Q: What does DFT (r2SCAN) give for Ni₄PdAl₅ in #123?
A: The energy of formation is -0.71 eV per atom.

Task: estimate the DFT (r2SCAN) result for NaLi₃SiO₄ in #88.
Answer: energy above hull 0.0 meV/atom, cohesive energy 4.94 eV/atom and density 2.49 g/cm³

Q: What does DFT (r2SCAN) give for La₃RuZn in #2?
A: The shear modulus is 14.0 GPa, the Young's modulus is 37.1 GPa, the Poisson ratio is 0.33, the density is 6.83 g/cm³, the hydrostatic bulk modulus is 33.5 GPa and the universal anisotropy index is 0.75.

Q: What does DFT (r2SCAN) give for LiY₂MnS₅ in #36?
A: The electron density of states mass is 0.80 m_e, the effective density of conduction states at 300 K is 1.8e+19 per cm³, the distance to the next conduction band of its spin is 0.68 eV, the hole mass is 2.4 m_e, the hole density of states mass is 3.2 m_e and the effective density of valence states at 300 K is 1.4e+20 per cm³.

Q: What does DFT (r2SCAN) give for Na₂Ba₆Ru₂V₂O₁₇ in #194?
A: The electrons per atom (filled shells, O 2p) is 5.0 and the band centre from the valence band top (filled shells, O 2p) is -2.84 eV.

Task: estimate the DFT (r2SCAN) result for Na₆BaHg₂ in #123.
Answer: interband ε2 (0.5 eV) 98, interband ε2 (0.75 eV) 46, interband ε2 (1 eV) 31, interband ε2 (1.25 eV) 14, interband ε2 (1.5 eV) 6.9 and interband ε2 (2 eV) 2.3

Task: estimate the r2SCAN+rVV10 result for MgSbSe₂Br in #12.
Answer: hole mass (along b) 1.3 m_e, hole mass (at 25° from [101]) 1.7 m_e and hole mass (at 10° from [10−1]) 2.5 m_e

Task: estimate the r2SCAN shifted to the HSE06 gap+SOC result for CsTl(HF₂)₂ in #97.
Answer: refractive index at long wavelengths 1.59, electronic permittivity 2.54, refractive index at 589 nm 1.61, birefringence at long wavelengths 0.000, birefringence at 589 nm 0.000 and Abbe number 43

Task: estimate the DFT (r2SCAN) result for Y₂ZrNi₉ in #166.
Answer: bulk modulus 155 GPa

Task: estimate the DFT (r2SCAN) result for La3ZnAl3Ge2 in P-62m.
Answer: electrons per atom (filled shells, Al 3p) 2.1, band centre from the Fermi level (filled shells, Al 3p) -2.85 eV, electrons per atom (filled shells, Ge 4s) 1.3, band centre from the Fermi level (filled shells, Ge 4s) -8.29 eV, electrons per atom (filled shells, Ge 4p) 2.8 and band centre from the Fermi level (filled shells, Ge 4p) -2.22 eV

Q: What does DFT (r2SCAN) give for PdPt₇Bi₂As₂ in #139?
A: The mean Bader basin volume (Pd) is 14.0 Å³, the mean Bader basin volume (Pt) is 19.6 Å³, the mean Bader basin volume (Bi) is 23.9 Å³ and the mean Bader basin volume (As) is 18.0 Å³.

Task: estimate the DFT (r2SCAN) result for KV₂AsO₈ in #12.
Answer: volume 14.6 Å³ per atom

Task: estimate the DFT (r2SCAN) result for Sm₃Ga₅O₁₂ in #230.
Answer: electron density of states mass 0.34 m_e, effective density of conduction states at 300 K 5e+18 per cm³, distance to the next conduction band 0.91 eV, hole mass 5.8 m_e, hole density of states mass 9.0 m_e and effective density of valence states at 300 K 6.7e+20 per cm³

Q: What does DFT (r2SCAN) give for MnPd₄Pt in #10?
A: The mean Bader basin volume (Mn) is 10.6 Å³, the mean Bader basin volume (Pd) is 15.3 Å³ and the mean Bader basin volume (Pt) is 17.8 Å³.

Task: estimate the DFT (r2SCAN) result for RbNd(CO₃)₂ in #15 (remark: 4f levels left out).
Answer: energy above hull 0.0 meV/atom and density 4.01 g/cm³

Q: What does r2SCAN+rVV10 give for C₂H₄Ba₂F₂O₆S₂ in #14?
A: The computed least direct gap is 6.65 eV.